Calculated properties

rhombohedral BiFeO3 [R3c], -1.5% uniaxial strain along [0001], other dimensions held by DFT-HSE06 → lowest zone-centre optic mode frequency (negative when imaginary) 79.72 cm^-1
TiCrC [P4/nmm] by DFT-HSE06 → calculated band-gap energy 0.00 eV
Al3As2CuSe2 [No. 115] by PET-OMat-S (machine-learned potential) → single-crystal elastic constant C44 44.24 GPa, Poisson's ratio (Voigt–Reuss–Hill average) 0.278, isotropic aggregate VP 5.189 km/s, transverse acoustic velocity vT in polycrystalline form 2.878 km/s, Debye temperature derived from elastic moduli 336.4 K
AlInLa [No. 194] by rVV10 → formation enthalpy -0.44 eV per atom
ReTa5 [No. 123] by WC → N(E) within ~0.2 eV of EF 0.842 states/eV per atom
F6GaPbTl [No. 143] by DFT-PBEsol → static εr 14.0
GeSr2 [No. 225] by DFT-r2SCAN → formation enthalpy -0.65 eV per atom
GeNbRh [No. 216] by DFT-PBEsol (remark: doubtful) → static εr 31.2
K2O4PTl [No. 44] by MACE-MPA-0 (machine-learned potential) → incompressibility 32 GPa
CaCu4Y [No. 216] by rSCAN → formation enthalpy -0.09 eV per atom
As2FeO [No. 26], -1.2% uniaxial strain along [100] by HSE06+D3(BJ) → maximum site-projected spin moment 3.507 μ_B
F6FeLi [No. 148] by rVV10+U → calculated band-gap energy 2.06 eV
AlB2GaP4 [No. 38] by DFT (LDA) → incompressibility 122 GPa
Pt3SSe2Te3 [P3m1] by LDA (VWN) (remark: doubtful) → N(E) within ~0.2 eV of EF 0.366 states/eV per atom
HgSSeZn [No. 9], +2.4% uniaxial strain along [010] by Stillinger-Weber (force field) (remark: without LO-TO splitting) → highest phonon wavenumber at q = 0 (without LO–TO splitting) 430 cm^-1
Al3Co2Cu [No. 123], on the lattice of AgCo2Al3 by DFT (LDA) → N(E) within ~0.2 eV of EF 0.449 states/eV per atom